DFT results

DFT-r2SCAN gives a regular Si-O bond near the interface of HfO2/nitrided SiO2 on Si(001) (1.4 Å into the amorphous SiO2 from interface 2, the first interface of SiO2 with HfO2, total charge 0, reaction: Si-O + H2 → Si-H + H-O) (remark: one path at one site in one model; an end point may not be fully relaxed; not checked against measurements) a TS energy referenced to the separated reactants, neutral site and gas-phase H2 of 2.23 eV and a final-state energy, E_FS, with the bare neutral site and H2 in the gas phase as the energy zero of 1.72 eV.